First-principles data

isolated neutral Sn–Xe diatomic system, most stable electronic state found by scalar-relativistic r²SCAN => energy of the next electron configuration found above the lowest (1 Å apart) 0.96 eV, energy of the next electron configuration found above the lowest (3 Å apart) 0.98 eV, energy of the next electron configuration found above the lowest (3.25 Å apart) 0.62 eV
an isolated pair of neutral Ne and Rh atoms, lowest electronic state found, relative to the separate atoms by scalar-relativistic r²SCAN (remark: not checked against measurements) => interaction energy (0.2 Å apart) 8432.5 eV, interaction energy (0.25 Å apart) 5200.0 eV, interaction energy (0.3 Å apart) 3385.6 eV, interaction energy (0.35 Å apart) 2322.0 eV, interaction energy (0.4 Å apart) 1662.5 eV, interaction energy (0.45 Å apart) 1218.0 eV
pristine wurtzite ZnO(10-10), reaction MoO2Cl* → MoO2* + Cl* (further dissociation; following MoO2Cl2 → MoO2Cl* + Cl*; the grafted Mo is bonded to two O of the surface), surface cell area 1.34 nm² by r²SCAN+rVV10 => Bader charge of the reacting O atom at the transition state -1.28 e, Bader charge of the reacting Zn atom at the transition state 1.27 e, Bader charge of the reacting Mo atom at the transition state 2.66 e, Bader charge of the reacting Cl atom at the transition state -0.65 e
2H-WSe₂:P (P63/mmc, [P] = 5.0×10²⁰ cm⁻³, 1.56% of Se sites), layered bulk, neutral dopants in a periodic supercell, undoped r2SCAN+rVV10 lattice parameters, without SOC by r²SCAN on r²SCAN+rVV10 geometries (remark: the same calculation in HSE06 missed its lab check) => calculated change in the band gap on doping (between the host-like band edges) -0.059 eV
As substituting for Si at the coincidence interface of C54 TiSi2(001) with Ti-terminated TiN(111), one solute per 1.38 nm² of interface, 7:19 surface-cell match, rotation angle 4.2°, TiN under -3.1% and -3.6% in-plane strain, a shortest, c longest by r²SCAN (remark: this method missed its lab check; an idealized interface, with no sites tried inside the TiN; may not be fully relaxed; the host has moments that may be an artifact; the interface was relaxed in a higher electronic state; the conductor would break within itself first) => Rice-Wang change in the work of separation per solute atom (negative if embrittling) (solute on the TiSi2 fracture surface) -0.44 eV, change in the work of separation per area (solute on the TiSi2 fracture surface) -0.05 J/m²
amorphous oxide with a metal composition of In:Ga:Zn = 2:1:2, O atom (of those within 4 Å) whose 1s level changes most at an O vacancy (charge 0) by r²SCAN with half a core hole (remark: such values missed their lab check; a learned potential made the glass; some sites may ionize in a larger cell) => centroid of the O K-edge absorption (over 528 to 548 eV, with 1 eV broadening, calibrated to ZnO's measured peak, mean over 16 sites) 538.75 eV, centroid of the O K-edge absorption (over 528 to 548 eV, with 1 eV broadening, calibrated to ZnO's measured peak, lowest of 16 sites) 538.15 eV, centroid of the O K-edge absorption (over 528 to 548 eV, with 1 eV broadening, calibrated to ZnO's measured peak, highest of 16 sites) 539.44 eV, scatter (1σ) of the centroid of the O K-edge absorption (over 16 sites) 0.36 eV, centroid of the O K-edge absorption (over 528 to 548 eV, with 1 eV broadening, calibrated to ZnO's measured peak, mean over the 4 sites where it's bonded to 2 Ga and 1 Zn) 539.06 eV, centroid of the O K-edge absorption (over 528 to 548 eV, with 1 eV broadening, calibrated to ZnO's measured peak, mean over the 4 sites where it's bonded to 2 In and 2 Zn) 538.57 eV
N on O's site in amorphous In-Ga-Zn oxide (In:Ga:Zn = 2:2:1), at an O site originally bonded to Ga at 1.86 Å, In at 2.09 Å, In at 2.23 Å by r²SCAN (remark: a learned potential made the glass; not checked against measurements, and a related check on crystals missed; one site in one model; includes a lasting rearrangement of the glass) => transition level above valence band (+1/-1) 0.83 eV
methyl-terminated amorphous SiO₂ with residual OH (2.8 Si-CH₃ and 1.4 OH per nm²), a model of SiOCH, reaction O-H* + Si2H6 → O-SiH2(SiH3)* + H2, 1.45 nm² surface unit cell by optB88-vdW//r²SCAN+rVV10 (remark: r2SCAN+rVV10 missed its lab check on barriers; one patch of a glass that a learned potential made; the slab may have a lower form) => activation barrier (from the adsorbed state) 1.66 eV, transition-state energy (relative to the separated reactants) 1.06 eV
amorphous TiO₂ with 4.1×10¹⁴ OH/cm², inhibitor layer of butanethiol (bound by BuSH + OH* → C4H9S* + H2O), 1.46 nm² supercell, coverage of 0.7 molecules/nm² by r²SCAN+rVV10 (remark: one patch of a glass that a learned potential made) => fraction of the surface covered by the molecules' van der Waals spheres 0.24, diameter of the widest opening 8.5 Å, mean height of the molecules' top atoms above the surface 1.1 Å
NaCu₄S₄ (P-3m1), cell and coordinates from the r²SCAN meta-GGA by HSE => product ρλ of resistivity and mean free path (constant mean free path, along a) 18.8 ×10⁻¹⁶ Ω m², product ρλ of resistivity and mean free path (constant mean free path, along c) 2920 ×10⁻¹⁶ Ω m², product ρλ of resistivity and mean free path (constant mean free path, from the conductivity's mean over directions) 28.1 ×10⁻¹⁶ Ω m²
HfO2 (Pca21), Cu on Hf's site by r²SCAN with HSE06 band edges (remark: this method missed its lab check on levels) => zero phonon line (hole capture at charge -3) 3.85 eV, relaxation energy (hole capture at charge -3) 1.55 eV, mean phonon energy (hole capture at charge -3) 43 meV, lower bound on the Huang Rhys factor (hole capture at charge -3) 36.1, classical barrier to nonradiative capture (hole capture at charge -3) 0.85 eV, emission width at 300 K (hole capture at charge -3) 0.74 eV
Al₅W (P6₃22), randomly located aluminum vacancy defects (V_Al), concentration 8% on the aluminum sublattice, 6.2 per 100 sites overall by r²SCAN on PBEsol geometries (remark: many defects may have changed form on relaxing) => density of states at the Fermi level 0.34 states/(eV atom)
the gas-phase dissociative electron attachment e⁻ + AlBr3(C2H4) → AlBr3⁻ + C2H4 by PBE0-D3(BJ)//ωB97X-D3(BJ) (remark: not checked against measurements) => thermochemical threshold energy at 0 K -1.05 eV
Re_2 cluster on monolayer WSe₂ by r²SCAN+rVV10 (remark: this method missed its lab check; reactions weren't searched for, so a lower one may exist) => energy of a form that breaks surface bonds, relative to the lowest intact form -3.27 eV
slab model of the monoclinic ZrO₂ (001) surface (P21/c, free-standing, 6 cation layers), with 2 adsorbed NH₃ per face in a 27 Å² surface unit cell by one-shot HSE06 on r²SCAN+rVV10 orbitals and geometries (remark: not checked against measurements; the lowest empty level may be a vacuum state; sensitive to the arrangement of H; the k-mesh can miss a band edge) => electron affinity (mean of both faces) 0.66 eV, calculated band gap (counting any surface states) 4.50 eV
indium monophosphide (F-43m), intrinsic stacking fault (ISF) on (111), εzz = −3% (z ∥ plane normal), enthalpy at the corresponding fixed σzz, repeat distance 46 Å by HSE06 on r²SCAN geometries (remark: not checked against measurements; a shift away from the gap comes only from the repetition) => calculated band gap narrowing -0.026 eV, valence band edge relative to the perfect crystal's -0.009 eV, conduction band edge relative to the perfect crystal's 0.017 eV